{"formula": "the gas-phase reaction Si(OMe)3(OEt) → SiH(OMe)3 + MeCHO", "xc": "ωB97M-V//PBE0-D3(BJ)", "remark": "not checked against measurements", "enthalpy of activation, ΔH‡, at T = 298 K for one step [kJ mol⁻¹]": 302.0, "ΔG^‡ for one step at 298 K, 1 bar [kJ mol⁻¹]": 307, "ΔG^‡ for one step at 500 K, 1 bar [kJ mol⁻¹]": 309, "ΔG^‡ for one step at 700 K, 1 bar [kJ mol⁻¹]": 310}
{"formula": "gas-phase oxidative addition of CH3OH to Mo(CO)5 to form MoH(CH3O)(CO)5", "xc": "PBE0-D3(BJ)//ωB97X-D3(BJ)", "remark": "the same calculation in ωB97M-V missed its lab check on activation energies", "enthalpy of the singlet transition state relative to the separated reactants at 298 K [kJ mol⁻¹]": 102.5}
{"formula": "the gas-phase oxidative addition RhCp(CO) + H2O → RhHCp(OH)(CO)", "xc": "PBE0-D3(BJ)//ωB97X-D3(BJ)", "remark": "the same calculation in ωB97M-V missed its lab check on activation energies", "enthalpy of the singlet transition state relative to the separated reactants at 298 K [kJ mol⁻¹]": 11.9}
{"formula": "gas-phase reaction Ge2H6 + HF → GeH2(GeH3)F + H2", "xc": "ωB97M-V//PBE0-D3(BJ)", "remark": "not checked against measurements; the barrier from the reactants' complex may be much higher", "HTS − ΣH(separated reactants) at 298 K, one step [kJ mol⁻¹]": 154.8, "one-step Gibbs activation energy at 298 K and 1 bar with respect to the free reactants [kJ mol⁻¹]": 189, "one-step Gibbs activation energy at 500 K and 1 bar with respect to the free reactants [kJ mol⁻¹]": 213, "one-step Gibbs activation energy at 700 K and 1 bar with respect to the free reactants [kJ mol⁻¹]": 238}
{"formula": "the gas-phase reaction SiH3(NEt2) + H2O → SiH2(NEt2)(OH) + H2", "xc": "PBE0-D3(BJ)", "remark": "not checked against measurements; the barrier from the reactants' complex may be much higher", "HTS − ΣH(separated reactants) at 298 K, one step [kJ mol⁻¹]": 114.2, "entropic term ΔS‡ of the one-step barrier at 298 K and 1 bar, measured from separated reactants [J/(mol K)]": -165}
{"formula": "the gas-phase reaction BMe2(NiPr2) → BMe2(NHiPr) + propene", "xc": "CCSD(T)//PBE0-D3(BJ)", "remark": "not checked against measurements", "enthalpy of activation, ΔH‡, at T = 298 K for one step [kJ mol⁻¹]": 341.0}
{"formula": "the gas-phase reaction SiBr3N(CH3)2 → CH3NCH2 + SiHBr3", "xc": "rev-vdW-DF2//PBE0-D3(BJ)", "remark": "the same calculation in ωB97M-V missed its lab check on main-group barriers", "ΔH‡ at 298 K for one step [kJ mol⁻¹]": 271.2}
{"formula": "the gas-phase oxidative addition Ir(acac)(CO) + NH3 → IrH(acac)(NH2)(CO)", "case": "acac: acetylacetonate", "xc": "ωB97M-V//ωB97X-D3(BJ)", "remark": "this method missed its lab check on activation energies", "enthalpy of the singlet transition state relative to the separated reactants at 298 K [kJ mol⁻¹]": -63.8}